Simulation summary

With PBEsol ΔSCF on r2SCAN+rVV10 geometries, we obtain for an N atom (in a molecule with no bond to the surface; bonded to 2 C and Si; accepting an H bond from O) of intact adsorbed SiH3(NEt2) on SiO2(101) (α-cristobalite, single SiOH: 4.9 nm⁻²) (adsorbate coverage of 0.61 per nm²) (remark: not checked against measurements) a core-level N 1s binding-energy shift (relative to N bonded to 2 C and Si in gaseous SiH3(NEt2)) of 0.42 eV.